Simulation summary

Within r2SCAN+rVV10, InSbS$_{4}$ in P2/m, monoclinic (300 K) is found to have a median heat-carrier speed in the most thermally conductive direction of 2.5 km/s and a median lifetime of phonons carrying heat along the best-conducting direction of 15 ps.